r²SCAN predicts that InAl₂Ga₃PAs₅ (No. 8) has a mean bond length at the Al site for 4-fold coordination of 2.447 angstrom and a mean bond length at the Ga site for 4-fold coordination of 2.458 angstrom.

HSE predicts that ordered In₀.₂Al₀.₂Ga₀.₆P₀.₆As₀.₄ (No. 8) has a mean bond length at the Al site for 4-fold coordination of 2.430 angstrom and a mean bond length at the Ga site for 4-fold coordination of 2.413 angstrom.

r²SCAN predicts that ordered LaZnAl₀.₇₅In₀.₂₅ (No. 6) has a mean bond length at the Al site for 4-fold coordination of 2.757 angstrom and a mean bond length at the In site for 4-fold coordination of 2.824 angstrom.

r²SCAN gives ordered Al₀.₇₅In₀.₂₅P₀.₂₅Sb₀.₇₅ (No. 6) a mean bond length at the Al site for 4-fold coordination of 2.613 angstrom and a mean bond length at the In site for 4-fold coordination of 2.745 angstrom.

HSE predicts that In3AlGaP5 (C2221) has a mean bond length at the Al site for 4-fold coordination of 2.400 angstrom.

r²SCAN predicts that Pd4AlGaS6 (P1) has a mean bond length at the Al site for 4-fold coordination of 2.287 angstrom.

GGA-PBEsol gives Ga₃Al₂InSb₃As₃ (No. 1) a mean bond length at the Al site for 4-fold coordination of 2.565 angstrom.

r²SCAN gives Ca₂AlGaO₅ (calcium aluminum gallium oxide) (No. 1) a mean bond length at the Al site for 4-fold coordination of 1.828 angstrom.

r²SCAN predicts that ordered Ga₀.₅Al₀.₃₇₅In₀.₁₂₅As₀.₅Sb₀.₅ (No. 8) has a mean bond length at the Al site for 4-fold coordination of 2.590 angstrom and a mean bond length at the In site for 4-fold coordination of 2.688 angstrom.

GGA-PBEsol predicts that Al₂B₄SbAs₅ (No. 8) has a mean bond length at the Al site for 4-fold coordination of 2.449 angstrom.

r²SCAN predicts that Ga₂AlB₂P₅ (No. 8) has a mean bond length at the Al site for 4-fold coordination of 2.335 angstrom and a mean bond length at the B site for 4-fold coordination of 2.043 angstrom.

r²SCAN predicts that Sr₂Pd₃ZnAl₂Ga₂ (No. 24) has a mean bond length at the Al site for 4-fold coordination of 2.560 angstrom.

rev-vdW-DF2 gives ordered Ga₀.₇₅Al₀.₁₂₅In₀.₁₂₅Se₀.₅S₀.₅ (No. 8) a mean bond length at the Al site for 4-fold coordination of 2.369 angstrom and a mean bond length at the In site for 4-fold coordination of 2.563 angstrom.

HSE predicts that In₃Al₂Ga₂P₂As₅ (No. 8) has a mean bond length at the Al site for 4-fold coordination of 2.454 angstrom and a mean bond length at the Ga site for 4-fold coordination of 2.474 angstrom.

r²SCAN predicts that ordered In₀.₄Al₀.₂Ga₀.₄P₀.₈As₀.₂ (No. 8) has a mean bond length at the Al site for 4-fold coordination of 2.387 angstrom and a mean bond length at the Ga site for 4-fold coordination of 2.397 angstrom.